DFT results

La5PSe4 (space group I4/mmm) by HSE (remark: doubtful: it includes the strain energy of another functional's geometry) => ΔEf -2.15 eV per atom
CuGa2MnRh4 (space group P4/mmm), neutral Cu on the Mn site, 32 atoms per supercell, pure elements as reference by PET-OMat-S (machine-learned potential) (remark: not the ground state) => energy of formation 0.64 eV
CrBr2 (chromous bromide) (space group P4_2/mnm), (0 0 1) surface plane, thickness t = 9.4 Å by PBEsol+U (remark: doubtful: it includes the strain energy of another functional's geometry) => surface energy 0.58 J/m²
AgInTe3Zr (space group P-1), P substituting for Te (3-fold site), 1/18 substitution by r²SCAN-L (remark: doubtful: it includes the strain energy of another functional's geometry) => ΔE_sub 0.61 eV
Nb3NiS6 (space group P6322) by GGA-PBEsol => D(E) averaged from about 0.4 eV below to about 0.4 eV above EF 0.549 states/eV per atom, spin polarization near the Fermi level 3.04 %, maximum local spin moment 0.596 Bohr magnetons
CSi6Sn (space group P1), neutral C vacancy defect, 32 atoms per supercell, pure elements as reference by GGA-PBEsol => energy of formation -0.88 eV
Ge (space group P42/mnm), (100) surface, 11.2 Å film, hydrogen-capped by GGA-PBEsol => γ (relative to bulk and molecular H2) 0.297 J/m²
CrIr3 (space group Pmmn) by HSE => D(E) averaged from about 0.2 eV below to about 0.2 eV above EF 0.692 states/eV per atom